First-principles data

Compound	Space group	Method	Remark	Formation enthalpy [eV/atom]
Li2ZnGeSe4	Pmn21, No. 31	DFT-PBEsol	-	-0.74
Hf3Zr2TiPd6	Cmm2, No. 35	r2SCAN+D3(BJ)	doubtful: it includes the strain energy of another functional's geometry	-0.60
BaRh2S6	P-31m, No. 162	PET-OMAD-S (machine-learned potential)	-	-0.57
Nb3Se	Pm-3n, No. 223	AM05	-	-0.23